Calculated properties

1. CsHgCl₃ in P4/mbm, no. 127: r²SCAN+rVV10, averaged at 300 K mean hole mass 0.66 mₑ
2. NaLi3I4 in Pmn21: r²SCAN+rVV10 theoretical least direct gap 4.73 eV